Calculated properties

We ran DFT (r2SCAN) on C10H10LiNO3 in C2 and found that its powder d is 2.68 pm/V, its largest d with pump and harmonic polarised alike is 4.40 pm/V and its Miller ratio is 0.389 pm/V.
When B₂O₃-I is calculated with DFT (r2SCAN), the powder d is 1.05 pm/V, the largest d with pump and harmonic polarised alike is 1.53 pm/V and the Miller ratio is 0.218 pm/V.